cubic InN, Na incorporated on the In sublattice (Na_In), substituted fraction x = 1/16 | r2SCAN+D4 | energy of substitution: 3.63 eV